DFT results

Q: What does r2SCAN give for RuTiO4 (Cmmm)?
A: The largest atomic moment is 1.05 μB, the magnetisation is 0.00 T, the size of the spin polarisation at Fermi level is 0.00 % and the lead of parallel spins over the best other order is -84 meV per magnetic atom.

Q: What does r2SCAN give for the Pt6RhGe (1 3 1) surface (Cmcm)?
A: The work function is 5.12 eV.

Q: What does r2SCAN+rVV10 give for Cd(NH3)4C2O4 (P-1)?
A: The shear modulus is 6 GPa and the Young's modulus is 17 GPa.

Task: estimate the r2SCAN result for Ta6Ir2Pt5Sn7 (P1).
Answer: calculated least direct gap 1.28 eV

Task: estimate the r2SCAN result for FeAlN2 (I-42d).
Answer: largest atomic moment 3.35 μB, magnetisation 0.00 T and lead of parallel spins over the best other order -579 meV per magnetic atom

Task: estimate the HSE06 result for SnAg4Ge3P4H12I8Br4 (P1).
Answer: volume 28.6 Å³ per atom

Task: estimate the r2SCAN+rVV10 result for TiCdTl2Te4 (I-42m).
Answer: formation energy -0.54 eV per atom

Q: What does r2SCAN+D4 give for V6MoSe14 (P63/m)?
A: The magnetic moment is 0.00 μB per atom.

Q: What does r2SCAN+rVV10 give for the ZrAgRbSeS2 (1 1 0) surface (Cmcm)?
A: The surface energy is 0.52 J/m².

Q: What does the study of doping limits (r2SCAN, against HSE06's band edges) give for Zn2Ge2AsP3 (C2)?
A: The n-type doping limit below the conduction-band bottom is 0.48 eV and the p-type doping limit above the valence-band top is -0.21 eV.

Q: What does PBEsol give for TiNa2O3 (Cmc21)?
A: The volume is 14.6 Å³ per atom.

Task: estimate the r2SCANh result for HfZn8Cu16Ge7S32 (P-4).
Answer: density 4.51 g/cm³ and energy above competing phases 10 meV/atom

Q: What does r2SCANh give for TlAg2InS4 (I-4)?
A: The magnetic moment is 0.00 μB per atom.

Task: estimate the r2SCAN result for GaFe5Ge2 (I4/mmm).
Answer: largest atomic moment 2.80 μB, magnetisation 1.52 T, size of the spin polarisation at Fermi level 40 % and lead of parallel spins over the best other order 64 meV per magnetic atom

Task: estimate the r2SCAN result for HfCu2K2Te4 (P42/mcm).
Answer: density 5.38 g/cm³, energy above competing phases 2 meV/atom and cohesive energy 3.62 eV/atom

Q: What does r2SCAN+rVV10 give for W2ZrN4 (Pnnm)?
A: The bulk modulus is 278 GPa.

Q: What does the study of doping limits (r2SCAN+rVV10, against HSE06's band edges) give for Ga12SbP11 (Cm)?
A: The p-type doping limit above the valence-band top is -1.18 eV and the n-type doping limit below the conduction-band bottom is 0.16 eV.

Q: What does r2SCAN+rVV10 give for 3R-InCuO2?
A: The formation energy is -1.36 eV per atom.

Task: estimate the derived from HSE06, and from the study of self-trapping (r2SCAN+rVV10, with the carrier's self-interaction removed), with any spin-orbit correction result for CsTeO3F (P21/c).
Answer: calculated band gap, with any spin-orbit shift, less the depth of the self-trapped hole's level 1.88 eV

Task: estimate the r2SCAN+rVV10 result for the Cu2MgCaP2 (0001) surface (P-3m1).
Answer: work function 2.30 eV

Task: estimate the HSE06 result for InZn2HgCuS5 (P1).
Answer: calculated least direct gap 1.51 eV and calculated band gap with spin-orbit coupling 1.51 eV

Task: estimate the r2SCAN result for FeGeO3 (C2/m).
Answer: density 5.22 g/cm³, energy above competing phases 94 meV/atom and cohesive energy 4.99 eV/atom

Q: What does r2SCAN give for the Ni2TiZr2 (1 2 0) surface (Pnnm) (spin-paired calculation)?
A: The surface energy is 1.97 J/m².

Task: estimate the r2SCAN result for SnHfO4 (P2/c).
Answer: shear modulus 88 GPa and Young's modulus 230 GPa

Task: estimate the r2SCAN result for HgF2·H2O (P21/c).
Answer: magnetic moment 0.00 μB per atom

Q: What does HSE06 give for Li23N8H (P3m1)?
A: The density is 1.68 g/cm³ and the energy above competing phases is 12 meV/atom.

Task: estimate the HSEsol result for YSc3O6 (Ia-3).
Answer: volume 12.3 Å³ per atom

Q: What does r2SCAN+rVV10 give for the (111) surface of LaOs2B2 (Fddd)?
A: The work function is 3.07 eV.

Task: estimate the HSE06, with the vacuum from r2SCAN+rVV10 result for the UO2Cl2 (1 0 1) surface (Pnma).
Answer: ionisation energy by HSE06 8.62 eV and electron affinity by HSE06 at the most stable face 5.17 eV

Task: estimate the r2SCAN result for the In2Ca3N3 (0 0 1) surface (I4/mmm).
Answer: work function 4.98 eV

Q: What does r2SCAN+rVV10 give for the IrPr3Te4 (0 1 0) surface (Cc)?
A: The surface energy is 0.87 J/m².

Task: estimate the HSE06 result for Nd2GeS (C2/c) (remark: 4f levels left out).
Answer: calculated band gap 0.00 eV